{"formula": "GaAlSb2", "sg": "P-4m2, no. 115", "case": "Si interstitial (Si_{i}), ordered phase of the alloy", "xc": "r2SCAN+rVV10", "remark": "the spin is unsure; a lower state may be missing", "no. of unpaired electrons for defect charge +2": 0.0, "no. of unpaired electrons for defect charge 0": 0.0, "no. of unpaired electrons for defect charge -1": 1, "μ_Si in the PAW sphere at defect charge state q = -1 [μ_B]": 0.10}
{"formula": "Si2H6* scission to SiH3SiH2* + H* on Si-terminated IrSi (011) (axis convention b < a < c) precovered by 5.1 F nm⁻²", "case": "in-plane cell area 1.57 nm²", "xc": "harmonic transition-state theory on r2SCAN+rVV10//rev-vdW-DF2", "remark": "the same calculation in rev-vdW-DF2 missed its lab check on clean surfaces' barriers; a bond is so stretched that an adsorbate may be little more than its pieces", "lg(k_rev/s⁻¹) at 300 °C, site-normalised, unit coverages": -7.5}
{"formula": "amorphous InGaZnO4 generated with a cooling rate of 3 K/ps", "case": "O atom (neighbours Ga at 1.92 Å (which has 5 O), Zn at 1.97 Å (3 O), In at 2.30 Å (5 O), In at 2.37 Å (6 O); 3.67 Å from the defect) at an O vacancy (charge +2; the missing O was bonded to 1 In, 1 Ga and 1 Zn; nearest metals Zn at 2.3 Å, Zn at 2.8 Å, Ga at 3.0 Å, Ga at 3.0 Å and In at 3.2 Å), broadening of 1 eV, energy axis shifted so the ZnO peak matches experiment", "xc": "LAK with a full core hole on r2SCAN geometries", "remark": "such values missed their lab check; a learned potential made the glass", "O K-edge XANES onset energy at σ = 0.25 Mb [eV]": 532.10, "O K-edge XAS centroid (528–548 eV) [eV]": 538.14, "photon energy of the 1st of 3 absorption maxima at the oxygen K edge [eV]": 534.4, "O K-edge absorption peak energy (2nd of 3 peaks) [eV]": 537.7, "oxygen K-edge NEXAFS peak position (3rd peak out of 3) [eV]": 545.5}
{"formula": "hexagonal gallium(III) nitride", "case": "In-Fe pair (In_{Ga}–Fe_{Ga}), spin state with total moment 5 μB for defect charge 0 and 4 μB for defect charge -1, metastable form of the defect at charge -1", "xc": "DFT (r2SCAN)", "remark": "one charge would lose its carrier to a band; such energies were too low in their lab check", "vertical absorption energy for exciting an electron from the defect at charge -1 to the conduction band [eV]": 0.33, "vertical emission energy for radiative capture of a hole by the defect in charge state -1 [eV]": 2.03}
{"formula": "C2H4 adsorbed on Al/Rh-terminated RhAl(110) precovered with 5.9 AlCl per nm²", "case": "1.01 nm² cell", "xc": "rev-vdW-DF2", "minimum adsorbate–surface C–Rh distance [Å]": 2.22, "C-H bond length of the adsorbed species [Å]": 1.09, "intramolecular C–C bond length of the adsorbed species [Å]": 1.41}
{"formula": "monoclinic hafnium dioxide", "sg": "P21/c, no. 14", "case": "N-Sn pair (N_{i}–Sn_{Hf}), charge +1, atom: O with 1 N at 1.46 Å, 2 Hf at 2.13 to 2.21 Å and 1 Sn at 2.38 Å, 1.5 Å from the defect", "xc": "DFT (r2SCAN)", "ground-state q_Bader(O) [e]": -0.92, "change in O Bader charge relative to the perfect crystal [e]": 0.37}
{"formula": "alpha-aluminium oxide", "sg": "R-3c, no. 167", "case": "Zn-N pair (Zn_{Al}–N_{O}), charge +1, spin 1/2, about C1 symmetry, nucleus: O with 4 Al at 1.85 to 2.01 Å, 2.59 Å from the atom with the most spin", "xc": "PBEsol on HSE06 geometries", "remark": "this charge is never the stable one", "isotropic ¹⁷O HFCC [MHz]": -13.6, "anisotropic part b of the ¹⁷O hyperfine interaction (A∥ = a_iso + 2b) [MHz]": -9.91, "¹⁷O quadrupolar coupling constant C_Q [MHz]": 1.80, "spin-up minus spin-down electron count in the atom's Voronoi cell [electrons]": 0.059}
{"formula": "indium(III) phosphide", "sg": "F-43m, no. 216", "case": "decohesion between adjacent (100) planes, interlayer spacing 1.48 Å at the cut, P termination on one face and In on the other", "xc": "PBEsol on rescaled r2SCAN geometries", "remark": "not checked against measurements; may be of another magnetic state", "maximum traction under rigid separation (estimated at the r2SCAN peak-traction opening) [GPa]": 22.8}